compound, case, functional, remark, result
clean Si(111)-2×2 with adatoms, "reaction B(CH3)3(g) → B(CH3)2* + CH3* (dissociative adsorption; B(CH3)2 goes to the Si rest atom and CH3 to the Si adatom) at an adatom and the nearest rest atom (bare Si and bare Si), 1.54 nm² cell", rev-vdW-DF2//r²SCAN+rVV10, not checked against measurements, ΔE_ads before reaction (negative if bound) -0.67 eV; reaction energy relative to the separated reactants -1.54 eV
α-cristobalite SiO2(101) with 4.9 single silanols per nm², "reaction O-H* + Ti(C5Me5)(OMe)3 → O-Ti(C5Me5)(OMe)2* + MeOH (first ligand exchange), 1.63 nm² cell", HSE06-D3(BJ)//r²SCAN+rVV10, not checked against measurements, "pre-reaction adsorption energy (negative = energetically favorable) -1.33 eV; energy of reaction ΔEr (reactants and products both separated) -1.23 eV; E(separated products) − E(separated reactants) at the best site found -1.39 eV; energy of the adsorbed products relative to the separated reactants, prior to desorption -1.59 eV; energy cost of releasing the product molecule from the surface into the gas phase 0.36 eV"
adatom-reconstructed clean Ge(111)-2×2, "reaction BCl3(g) → BCl2* + Cl* (dissociative adsorption; BCl2 goes to the Ge rest atom and Cl to the Ge adatom) at an adatom and the nearest rest atom (bare Ge and bare Ge), lateral cell area of 1.66 nm²", RPBE//r²SCAN+rVV10, not checked against measurements, ΔE_ads before reaction (negative if bound) -0.03 eV; reaction energy relative to the separated reactants -0.17 eV
H-terminated Si₀.₅Ge₀.₅(100)-(2×1) with one H per dimer atom, "reaction Si-H* + SiCl4 → Si-SiCl3* + HCl (ligand exchange on a hydrogen-ended surface), lateral cell area of 1.22 nm²", r²SCAN+rVV10, not checked against measurements; one random arrangement of the alloy, "ΔE_ads before reaction (negative if bound) -0.30 eV; E_rxn (separated products vs. separated reactants) 0.45 eV; ΔE_rxn from the separated reactants to the adsorbed products, prior to desorption 0.28 eV; E_des (product) 0.18 eV"